pre-reaction complex of the gas-phase protolysis Ta(CH3)2(OH)Cl2 + H2O → Ta(CH3)(OH)2Cl2 + CH4, singlet spin state / ωB97X-D3(BJ) / Ta-C distance (bond that the reaction breaks) 2.18 Å / Ta-C Mayer bond order (bond that the reaction breaks) 1.06 / H-O distance (bond that the reaction breaks) 0.97 Å / H-O Mayer bond order (bond that the reaction breaks) 0.94 / Ta-O distance (bond that the reaction forms) 2.36 Å / Ta-O Mayer bond order (bond that the reaction forms) 0.37
Ta(CH3)3Cl2 + SiHCl → Ta(SiHClCH3)(CH3)2Cl2 (insertion, gas phase) / ωB97X-D3(BJ) / Ta-C distance (broken bond, in the product) 3.98 Å / Ta-C Mayer bond order (broken bond, in the product) 0.00 / Ta-Si distance (new bond in the product) 2.58 Å / Ta-Si Mayer bond order (new bond in the product) 0.91 / Si-C distance (new bond in the product) 1.86 Å / Si-C Mayer bond order (new bond in the product) 1.15
reactant complex of the gas-phase ligand exchange TaCp(CO)4 + AlH3 → TaH(CO)4 + AlH2Cp, singlet spin state / ωB97X-D3(BJ) / Ta-C distance (bond that the reaction breaks) 2.38 Å / Ta-C Mayer bond order (bond that the reaction breaks) 1.98 / Al-H distance (bond that the reaction breaks) 1.60 Å / Al-H Mayer bond order (bond that the reaction breaks) 0.94 / Ta-H distance (bond that the reaction forms) 4.32 Å / Ta-H Mayer bond order (bond that the reaction forms) 0.00
gas-phase ligand exchange TaH3Cp2 + AlCl3 → TaH3CpCl + AlCpCl2 / ωB97X-D3(BJ) / Ta-C distance (reacting bond in the first reactant) 2.38 Å / Ta-C Mayer bond order (reacting bond in the first reactant) 2.00 / Hirshfeld charge on the Ta in the first reactant 0.25 e / Al-Cl distance (reacting bond in the second reactant) 2.07 Å / Al-Cl Mayer bond order (reacting bond in the second reactant) 1.27 / Hirshfeld charge on the Al in the second reactant 0.54 e